1. diamond cubic Si (space group Fd-3m), Pt on Si's site next to interstitial O, charge -1, spin 1/2, about Cs symmetry, nucleus: Si with 1 Pt at 2.34 Å and 3 Si at 2.34 to 2.36 Å, 2.34 Å from the atom with the most spin, mean of 2 alike: r²SCAN on HSE06 geometries (remark: sensitive to the k-mesh; rough, as it's sensitive to the k-mesh; the isotropic part lacks core polarization) isotropic hyperfine interaction with the ²⁹Si nucleus -92.4 MHz, ²⁹Si anisotropic HFCC A_aniso (A∥ = A_iso + 2A_aniso) -15.9 MHz